Calculated properties

the reaction NiCp2(g) + 1/3 (CH3)2NNH2(g) → Ni(s) + 2 CpH(g) + 2/3 HCN(g)
functional: CCSD(T) with measured sublimation enthalpies
298 K reaction enthalpy: 0.50 eV